| Crystal | Space group | Method | Transverse wave speed c_T in a polycrystalline solid [km/s] | Debye characteristic temperature from elastic data [K] |
|---|---|---|---|---|
| Al2SeS | Pmn2_1 | GGA-PBEsol | 2.278 | 261.8 |